[r²SCAN] α-gallium(III) nitride, Gaᵢ–P(N) center, N↑ − N↓ equivalent to 1 μB at q = +2 and 0 μB at q = +1 (remark: one charge is never the lowest (negative U); such energies were too low in their lab check): vertical emission energy for recombination of a conduction band electron with the defect in charge state +2 = 0.25 eV, vertical photoionization energy for electron emission from charge state +1 = 1.82 eV, Eem for hole capture at q = +1 (vertical, if radiative) = 0.54 eV, E_abs for hole photoemission to the valence band from q = +2 (vertical) = 2.11 eV
[DD-r2SCAN] α-aluminum oxide (R-3c), v(O)–Ge(Al) center, μ_tot(q = +3) = 0 μB, μ_tot(q = +2) = 1 μB, q = +3 in a metastable atomic configuration (remark: one charge is never the lowest (negative U); the pair isn't bound at some charges; such values missed their lab check): vertical emission energy for recombination of a conduction band electron with the defect in charge state +3 = 4.96 eV, vertical photoionization energy for electron emission from charge state +2 = 8.64 eV, Eem for hole capture at q = +2 (vertical, if radiative) = 1.51 eV, E_abs for hole photoemission to the valence band from q = +3 (vertical) = 5.19 eV
[HSE] baddeleyite-type hafnia, v(O)–Ti(Hf) center, O site type: 3 × Hf at mean 2.08 Å, spin polarization 1 μB at q = +1 and 2 μB at q = 0 (remark: the host also self-traps holes; such energies were too low in their lab check): Eem for hole capture at q = 0 (vertical, if radiative) = 3.13 eV, E_abs for hole photoemission to the valence band from q = +1 (vertical) = 5.23 eV
[HISS] A-lanthana, C(O), μ_tot(q = +5) = 1 μB, μ_tot(q = +4) = 0 μB, q = +4 in a metastable atomic configuration (remark: one charge is never the lowest (negative U); an unsure charge correction; the host also self-traps holes; such values missed their lab check): Eem for hole capture at q = +4 (vertical, if radiative) = 1.25 eV, E_abs for hole photoemission to the valence band from q = +5 (vertical) = 4.60 eV
[DD-r2SCAN] wurtzite zinc(II) oxide (P6₃mc), Bi(Zn), N↑ − N↓ equivalent to 0 μB at q = +3 and 1 μB at q = +2 (remark: such values missed their lab check): vertical emission energy for recombination of a conduction band electron with the defect in charge state +3 = 1.65 eV, E_abs for hole photoemission to the valence band from q = +3 (vertical) = 1.70 eV
[r²SCAN] diamond cubic Si (Fd-3m), As on Si's site next to interstitial Si, net spin 1 μB at charge 0 and 0 μB at charge -1 (remark: it has rearranged away from the named sites; such energies were too low in their lab check): vertical emission energy for recombination of a conduction band electron with the defect in charge state 0 = 0.14 eV, vertical photoionization energy for electron emission from charge state -1 = 0.35 eV, Eem for hole capture at q = -1 (vertical, if radiative) = 0.42 eV, E_abs for hole photoemission to the valence band from q = 0 (vertical) = 0.63 eV
[r²SCAN] wurtzite aluminum nitride (P6₃mc), Os(Al), N↑ − N↓ equivalent to 1 μB at q = +2 and 0 μB at q = +1 (remark: such energies were too low in their lab check): vertical emission energy for recombination of a conduction band electron with the defect in charge state +2 = 3.31 eV, vertical photoionization energy for electron emission from charge state +1 = 4.56 eV, Eem for hole capture at q = +1 (vertical, if radiative) = 0.34 eV, E_abs for hole photoemission to the valence band from q = +2 (vertical) = 1.59 eV
[HISS] 4H-silicon carbide, Mg(Si)–Ge(Si) center, at the h site of Si and the k site of Si, spin moment 2 μB in charge state 0 and 1 μB in charge state -1 (remark: the pair isn't bound at some charges; such values missed their lab check): vertical emission energy for recombination of a conduction band electron with the defect in charge state 0 = 2.33 eV, vertical photoionization energy for electron emission from charge state -1 = 3.19 eV, Eem for hole capture at q = -1 (vertical, if radiative) = 0.49 eV, E_abs for hole photoemission to the valence band from q = 0 (vertical) = 1.36 eV
[HISS] monoclinic ZrO2 (P21/c), Pb on Zr's site, net spin 1 μB at charge -1 and 0 μB at charge -2 (remark: one charge is never the lowest (negative U); such values missed their lab check): vertical emission energy for recombination of a conduction band electron with the defect in charge state -1 = 1.52 eV, vertical photoionization energy for electron emission from charge state -2 = 3.79 eV
[HISS] bixbyite indium(III) oxide, Te(O), μ_tot(q = +3) = 1 μB, μ_tot(q = +2) = 0 μB, q = +3 in a metastable atomic configuration (remark: it has rearranged away from the named sites; one charge is never the lowest (negative U); such values missed their lab check): vertical emission energy for recombination of a conduction band electron with the defect in charge state +3 = 1.21 eV, vertical photoionization energy for electron emission from charge state +2 = 3.46 eV
[r²SCAN] β-gallium(III) oxide (C2/m), v(O)–Ca(Ga) center, CN(Ga site) = 4 O at 1.84 Å on average, CN(O site) = 3 Ga at 1.91 Å on average, total moment 2 μ_B in the +3 charge state and 1 μ_B in the +2 charge state (remark: one charge would lose its carrier to a band; such energies were too low in their lab check): vertical emission energy for recombination of a conduction band electron with the defect in charge state +3 = 2.61 eV
[DD-r2SCAN] anatase TiO2 (I41/amd), N on O's site, net spin 2 μB at charge +3 and 1 μB at charge +2, in a metastable form at charge +3 (remark: one charge is never the lowest (negative U); such values missed their lab check): vertical emission energy for recombination of a conduction band electron with the defect in charge state +3 = 0.86 eV